DFT results

- IrAl (space group Pm-3m), Ru_Ir at the (110) APB, 1/2[1-11] shift, after a sideways translation away from the ideal geometry: PBEsol on r2SCAN geometries (remark: not checked against measurements) E_seg at the site nearest the fault plane, negative for binding 0.754 eV, segregation energy at the lowest-energy site near the fault (negative = bound) 0.227 eV
- W (tungsten) (space group Im-3m), cobalt on a tungsten site at a coherent twin boundary (CTB) on (112): DFT (r2SCAN) (remark: not checked against measurements) E_seg at the site nearest the fault plane, negative for binding 0.169 eV, segregation energy at the lowest-energy site near the fault (negative = bound) -0.461 eV
- SiC (space group P63mc), Ge on Si's site at the single Shockley stacking fault (3,1) on (0001), 4H polytype, Zhdanov numbers counted towards the Si face, charge 0: HSE06 on r2SCAN geometries (VASP) (remark: not checked against measurements) segregation energy at the site closest to the fault plane (relative to the bulk hexagonal site, negative if bound) 0.019 eV, E_seg (lowest-energy site near the SF vs. bulk h site, negative = bound) 0.001 eV
- Ti (titanium) (space group P6_3/mmc), phosphorus on the titanium sublattice at the γus configuration for (10-10) slip by 1/3[-12-10]: PBEsol on r2SCAN geometries (remark: not checked against measurements; the reference site may not be converged) E_seg at the site nearest the fault plane, negative for binding 0.449 eV, segregation energy at the lowest-energy site near the fault (negative = bound) -0.279 eV